Computed values

Task: estimate the DFT-r2SCAN result for the neutral Va_{Fe} defect in Fe3Ge (space group #221) (32-atom cell).
Answer: electronic DOS in a window of about ±0.4 eV centered on the Fermi energy 0.538 states/eV per atom, near-EF spin polarization -5.87 %, total magnetization of the cell 58.6 μB and largest local spin magnetic moment μ_spin 2.734 μB